We ran DD-r2SCAN on a carbon–vacancy defect pair (CO–VO) in monoclinic Ga2O3 (O sites: CN = 3 to Ga, d_avg = 1.91 Å, and CN = 4 to Ga, d_avg = 2.01 Å, M = 0 μB (q = +2), 1 μB (q = +1), metastable at q = +2) (remark: one charge is never the lowest (negative U); the host also self-traps holes; such values missed their lab check) and found that its classical (Franck-Condon) emission energy for radiative hole capture at charge +1 is 1.40 eV and its vertical hole photoionization energy of the defect in charge state +2 is 3.38 eV.
When a hafnium–oxygen defect pair (Hf_Al–O_i) in alpha-Al2O3 (R-3c) (charge +2, spin 1/2, about C1 symmetry, nucleus: O with 4 Al at 1.87 to 2.03 Å, 3.55 Å from the atom with the most spin) is calculated with HSE06 hybrid DFT, the p-orbital spin population in the atom's PAW sphere is 0.014 electrons.
When the Si(OH)3-NHSiH3 + H2O reaction in aqueous solution (Si–N cleavage, silicon nitride cluster model) (1 extra explicit H2O, pure water, associative mechanism) is calculated with ωB97M-V/C-PCM//B3LYP-D4 (remark: this method missed its lab check; ωB97M-V's Si-N barriers are far below those from measured etch rates), the Gibbs free energy barrier at 25 °C (largest rise from the reactants or any preceding minimum) is 102.5 kJ mol⁻¹ and the log10 of the per-bond transition state theory rate in s⁻¹ at 25 °C in pure H2O is -5.2.
When an O atom (bonded to 4 In; 3.92 Å from the defect) (the higher in coupling of 2 such) at two interstitial H from a split H2 (charge 0; as one H on metal and a hydroxyl; the metals nearest to either H are In at 1.8 Å, In at 2.6 Å, In at 2.6 Å, In at 2.6 Å and In at 2.7 Å) in amorphous In-Ga-Zn oxide (In:Ga:Zn = 4:1:1) is calculated with HSE06 on r2SCAN geometries (remark: such values missed their lab check; a learned potential made the glass), the electric quadrupole coupling constant C_Q of the O-17 nucleus is 2.88 MHz.
When the aqueous cleavage of the Si-Cl bond of Si(SiH3)3-Cl (a cluster model of silicon after a halogen's etch) by water (1 further explicit water, in pure water, direct path with no adduct) is calculated with LC-ωPBE-D3(BJ)/SMD//B3LYP-D4 (remark: this method missed its lab check), the free energy of the pre-reaction complex with respect to the isolated reactants at 25 °C is 23.2 kJ mol⁻¹ and the Gibbs free energy of the product complex relative to the separated reactants at 25 °C is 37.0 kJ mol⁻¹.
We ran optB86b-vdW on a parallel WSi2N4 bilayer with the top layer displaced halfway from AbBcBbA BcCaCcB to AbBcBbA CaAbAaC registry (under 4 GPa of vertical compressive stress, atomic planes lettered upward, capitals mark anions) (remark: not checked against measurements) and found that its energy (enthalpy) relative to AbBcBbA BcCaCcB stacking is 25.86 meV per unit cell and its distance from the top atomic plane of the lower layer to the bottom atomic plane of the upper layer is 2.792 Å.
When cubic SrTiO3 (Pm-3m) with Sb on 12.5% of the Ti sites (2.1×10²¹ cm⁻³) (periodic array of neutral dopants, at the undoped r2SCAN lattice, no spin-orbit coupling) is calculated with TASK on r2SCAN geometries (remark: not checked against measurements; forms that distort the whole host were lower), the electron–dopant coupling strength (RMS matrix element × cell volume, Δk = 0.80 Å⁻¹, 0.09 eV from the CB edge) is 71 eV Å³.
When the elementary step SiHCl3* → SiHCl2* + Cl* on the Cl-precovered (8.7 per nm²) Si-terminated NiSi2(111) surface (surface cell area 1.15 nm²) is calculated with rev-vdW-DF2 (remark: this method missed its lab check on clean surfaces' barriers; the barrier may be too high, as the path starts above the reactants' lowest state; the surface itself rearranges; the layer rearranges into a higher form than its reference, and a lower one may exist), the E_TS relative to the gas-phase reactant is 2.52 eV.
We ran r2SCAN with semicore states on an O atom (bonded to 1 In and 3 Zn at 1.96 to 2.10 Å) in amorphous In-Zn oxide (In:Zn = 1:5) (defect-free, quenched sample 4) (remark: such values missed their lab check; a learned potential made the glass; the sign means little, as η is near 1) and found that its electric quadrupole coupling constant C_Q of the O-17 nucleus is 3.15 MHz.
When a C atom (in C4H10AlO; bonded to H, O and 2 C) of reacted AlMe2(OiPr) (split into C4H10AlClO (with Cl from the slab, with no bond to the surface) and CH3 (on Si)) on (111) face of silicon whose topmost atoms each carry a single chlorine atom (at a coverage of 0.87/nm²) is calculated with PBEsol ΔSCF on r2SCAN+rVV10 geometries (remark: not checked against measurements; other products may be lower), the C 1s binding energy shift relative to C bonded to H, O and 2 C in gas-phase AlMe2(OiPr) is -0.75 eV.
We ran PBE0-D3(BJ) on r2SCAN+rVV10 geometries on the reaction Si-C + CH3OH → Si-OCH3 + H-C of one molecule with one Si-C bond in SiBCN (amorphous, 8 at% H, model formula Si28B24N54C8H10) (one representative site, d(Si–C) = 1.9 Å, attacked Si bound to 2 N + 2 C, leaving C to 2 B + 2 Si, ∠Si–C–X = 95°, 115°, 130°) (remark: the glass is a bond-switching model; this glass's gap and easiest reactions may be those of defects) and found that its calculated band gap at Γ of the host cell before the molecule is added is 4.30 eV and its calculated reactant-state energy gap of the cell at the Gamma point (molecule alongside) is 4.38 eV.
When substitutional Ti_Al in the a-Al2O3-based stack between Mo(110) electrodes, O excess 6.2 nm⁻² (within the amorphous Al2O3 layer, d = 9.4 Å from the electrode's outermost plane, interface 2, 4 O neighbours, 8.9×10¹³ cm^-2) is calculated with r2SCAN meta-GGA (remark: one site in one model), the shortest bond distance from the Ti atom, to a neighboring O is 1.780 Å.
We ran PBE0-D3(BJ)//ωB97X-D3(BJ) on the prereaction complex for the insertion TiI4(g) + GeH2(g) → Ti(GeH2I)I3(g) (S = 0) (remark: not checked against measurements) and found that its enthalpy relative to the separated reactants at 298 K is -102.1 kJ mol⁻¹.
When an ordered monolayer of the phosphonic acid C10H6F17O3P (R-PO(OH)2 → RPO3H* + ½ H2, R = 1H,1H,2H,2H-perfluorodecyl) on bare WC(0001), ending in W is calculated with BEEF-vdW on rev-vdW-DF2 geometries (remark: this kind of calculation missed its lab check), the coverage Γ of lowest E per molecule (tested at 2.28, 2.73 and 3.42) is 3.42 molecules/nm².
When a Zn atom (bonded to 5 O; 2.66 Å from the defect) at interstitial H (charge +1; as a hydroxyl; nearest metals Zn at 2.4 Å, Zn at 2.5 Å, Zn at 2.5 Å, Zn at 2.7 Å and In at 3.2 Å) in amorphous 1:1:4 indium-gallium-zinc oxide is calculated with r2SCAN meta-GGA (remark: such values missed their lab check; a learned potential made the glass), the C_Q (e²qQ/h) of ⁶⁷Zn is -15.0 MHz and the η_Q is 0.53.
We ran HISS + one-dimensional multiphonon theory with HSE06 coupling on a magnesium–carbon defect pair (Mg_Si–C_i) in 4H-SiC (P63mc) (k configuration on the Si sublattice, M(q = -1) = 1 μ_B, M(q = -2) = 0 μ_B) (remark: such values missed their lab check badly, and real capture can be far faster) and found that its direct multiphonon electron capture cross-section at 300 K, charge state -1 is 4.8e-17 cm².